Calculated properties

Compound & Case & Method & Remark & log10 of the forward rate constant in s⁻¹ at 200 °C & log10 of the forward rate constant in s⁻¹ at 300 °C & log10 of the forward rate constant in s⁻¹ at 400 °C & Common logarithm of the rate constant of the back reaction in s⁻¹ per site, at 300 °C and unit coverages \\
\hline
N2(ads) → 2 N(ads) on Mo(110) covered with 7.1 NH nm⁻² & periodic surface cell of 1.12 square nanometres & harmonic transition-state theory on rev-vdW-DF2 & this method missed its lab check on clean surfaces' barriers; the layer has a lower arrangement that the search missed; the layer rearranges into a higher form than its reference, and a lower one may exist; the search may have missed a lower arrangement of the layer & 6.3 & 7.5 & 8.3 & -11.5 \\
elementary step SiC* -> C* + Si* on the Ru(10-15) surface & - & harmonic transition-state theory on RPBE//rev-vdW-DF2 & - & 11.0 & 11.3 & 11.5 & 2.7 \\